Simulation summary

Task: estimate the HSE result for SrZrSi2O7 in Cmcm.
Answer: theoretical direct band gap 6.508 eV

Q: What does HSE give for BaSrCdTeO6 in No. 8 (lattice fixed to that of BaSrZnTeO6)?
A: The theoretical direct band gap is 3.887 eV.

Task: estimate the HSE result for MgCdMo2N4 in P-3m1 (on the lattice of MgZnMo2N4).
Answer: theoretical direct band gap 2.375 eV

Q: What does HSE give for Pb2CdS3 in No. 71 ((001) biaxial strain, ε = +3%)?
A: The theoretical direct band gap is 1.711 eV, the strain energy is 14.50 meV per atom and the mean in-plane stress σ∥ (positive = tensile) is 3.062 GPa.

Task: estimate the evGW0@r2SCAN result for KBr3 in No. 2.
Answer: theoretical direct band gap 4.233 eV

Task: estimate the HLE17 result for Ag2CdGeSe2S2 in P1.
Answer: theoretical direct band gap 1.334 eV

Q: What does PBEsol+SOC give for KLaS2 in No. 166 (-1.5% [1-100] uniaxial strain)?
A: The theoretical direct band gap is 2.686 eV.

Q: What does DD-PBE0 give for Cd2ZnF6 in No. 164?
A: The theoretical direct band gap is 6.798 eV.